First-principles data

compound & symmetry & case & functional & result \\
\hline
NbW9 & P-1 & (011) surface & DFT (r2SCAN) & electron work function 4.3 eV \\
Fm-3m MgO(100) on P-31m BaSb2O6(11-20) & - & - & r²SCAN+rVV10 with HSE06 band edges & VBO (MgO − BaSb$_{2}$O$_{6}$) 0.307 eV; CBO (MgO − BaSb$_{2}$O$_{6}$) 2.14 eV \\